First-principles data

- isolated Ru adatom on Cu(100) under 1.5% biaxial compressive strain: r2SCAN+rVV10 minimum adatom–Cu distance at the TS of the lowest-barrier hop 2.36 angstrom, height above the topmost atom of the clean surface at the saddle point of the lowest-barrier hop 1.84 angstrom, Bader charge at the saddle point of the lowest-barrier hop 0.07 e, abs(m$_{s}$) of the adatom from Hirshfeld partitioning, saddle point of the lowest-barrier hop 2.62 μB